At the r²SCAN-L level, Au3AgNb6 (No. 38) (remark: doubtful: it includes the strain energy of another functional's geometry) shows a formation energy per atom of -0.08 eV atom⁻¹.

At the r2SCAN level, Sn3Rh6SrP (No. 187) shows a formation energy per atom of -0.62 eV atom⁻¹.

According to HSE06, ZnMgS2 (No. 156) has an electron effective mass of 0.22 m0.

At the SCAN+rVV10 level, Al2Ir (No. 225) shows a formation energy per atom of -0.89 eV atom⁻¹.